First-principles data

With r2SCANh, we obtain for In₂GeS₄ [C2/m] a magnetic moment of 0.00 μB per atom.

With DFT (r2SCAN), we obtain for KSiTe2 [Fmm2] a magnetic moment of 0.00 μB per atom.